Calculated properties

crystal & symmetry & method & result \\
\hline
CsMg$_{2}$I$_{5}$ & C2 & DFT-PBEsol & energy of formation -1.33 eV per atom \\
ordered Sn$_{0.5}$Ge$_{0.5}$Pb$_{2}$ & P-3m1 & HSE12 & calculated band gap 0.00 eV \\